Computed values

gaseous Nb(OMe)2, name: dimethoxoniobium by r2SCAN-D4//ωB97X-D3(BJ) (remark: not checked against measurements) -> vertical IE 7.01 eV, adiabatic ionization energy 6.97 eV, vertical EA 0.21 eV, adiabatic electron affinity (EA_a) 0.25 eV, vertical photodetachment energy of the anion 0.24 eV
gaseous S2, name: disulfur by PBE0-D3(BJ)//ωB97X-D3(BJ) (remark: not checked against measurements) -> vertical IE 9.62 eV, vertical EA 1.40 eV, vertical photodetachment energy of the anion 1.73 eV
gaseous TaEtCl2, name: dichloro(ethyl)tantalum by PBE0-D3(BJ)//ωB97X-D3(BJ) (remark: not checked against measurements; a ground state's spin is unsure) -> vertical IE 7.35 eV, adiabatic ionisation energy to the rearranged cation 6.60 eV, vertical EA 0.84 eV, adiabatic electron affinity (EA_a) 0.93 eV, vertical photodetachment energy of the anion 1.13 eV
gaseous SiHEt, name: ethylhydridosilicon by r2SCAN-D4//ωB97X-D3(BJ) (remark: not checked against measurements) -> vertical IE 8.25 eV, adiabatic ionization energy 7.79 eV, vertical photodetachment energy of the anion 1.09 eV